Task: estimate the DFT-r2SCAN result for the (0 1 0) face of W3HfC4 (C2/m) (film thickness 7.8 Å).
Answer: density of states within about 0.2 eV of the Fermi level 0.445 states/eV per atom

Task: estimate the DFT-HSE06 result for an Al_Zn center in GaZnY (P63mc) (sublattice concentration 1/8).
Answer: density of states within about 0.4 eV of the Fermi level 0.240 states/eV per atom

Task: estimate the DFT-PBEsol result for Pd2GdSiGe (Cmcm).
Answer: energy of mixing from GdPd2Si2 and GdPd2Ge2 in the I4/mmm structure -3.160 meV/atom, Poisson's ratio (Hill average) 0.333, longitudinal speed of sound in a polycrystal 4.676 km/s, transverse speed of sound in a polycrystal 2.342 km/s and elastic Debye temperature 302.0 K

Task: estimate the DFT (LDA) result for Fe2SrPAs (I4mm).
Answer: density of states within about 0.4 eV of the Fermi level 0.677 states/eV per atom